Calculated properties

We ran RPBE on r²SCAN geometries on interstitial silicon in TiAlN$_2$ (space group #141) (an ordered alloy) (remark: not checked against measurements; a lower, disordered structure isn't counted) and found that its dissolution energy of Si, referenced to bulk Si is 8.58 eV.
When the bound vacancy–boron pair in Ti (space group #194) (B next to 12 Ti, including the vacancy's formation, B taken from α-rhombohedral B) is calculated with r²SCAN+rVV10 on rescaled r²SCAN geometries (remark: not checked against measurements), the solution energy E$_{sol}$ excluding zero-point energy is 0.82 eV.
When an Ru atom dissolved interstitially in amorphous Ga$_2$O$_3$ (charge +3, Fermi level at mid-gap, mean over cells' lowest sites) is calculated with DD-PBE0 on r²SCAN geometries (remark: not checked against measurements; a learned potential made the glass), the incorporation energy relative to an isolated Ru atom is -6.44 eV.
We ran r2SCAN meta-GGA on O bound to the Ni vacancy in Ni$_2$Al$_3$ (space group #164) (O next to 4 Al, including the vacancy's formation, O taken from O2 gas, removed Ni referred to the pure element) (remark: not checked against measurements) and found that its solution energy E$_{sol}$ excluding zero-point energy is -1.55 eV and its heat of solution with zero-point correction is -1.53 eV.
We ran r²SCAN+rVV10 on rescaled r²SCAN geometries on Cl bound to the Zr vacancy in ZrN (space group #225) (Cl next to 6 N and 4 Zr, including the vacancy's formation, Cl taken from HCl with release of H2, removed Zr referred to the pure element) (remark: not checked against measurements) and found that its solution energy E$_{sol}$ excluding zero-point energy is 6.40 eV and its solution energy E$_{sol}$ with r²SCAN ZPE is 6.41 eV.
We ran r²SCAN+rVV10 on rescaled r²SCAN geometries on interstitial N in OsAl (space group Pm-3m) (most stable site, N next to 2 Al and 4 Os, N taken from N2 gas) (remark: not checked against measurements) and found that its solution energy E$_{sol}$ excluding zero-point energy is 0.89 eV and its solution energy E$_{sol}$ with r²SCAN ZPE is 0.93 eV.
We ran RPBE on rescaled r²SCAN geometries on Cl bound to the Sc vacancy in ScAl (space group #221) (Cl next to 1 Al and 4 Sc, one Al atom moved from its own site to a site of Sc, including the vacancy's formation, Cl taken from HCl with release of H2, removed Sc referred to the pure element) (remark: not checked against measurements) and found that its solution energy E$_{sol}$ excluding zero-point energy is 2.15 eV and its solution energy E$_{sol}$ with r²SCAN ZPE is 2.15 eV.
We ran r2SCAN meta-GGA on Co on Nb's site in NbN (space group P-6m2) (rich limits set by the pure elements or spontaneous vacancies, ignoring other compounds) (remark: not checked against measurements) and found that its defect formation energy of dissolved Co, Nb-rich chemical potentials, bulk Co reference is 3.56 eV and its defect formation energy of dissolved Co, N-rich chemical potentials, bulk Co reference is 0.90 eV.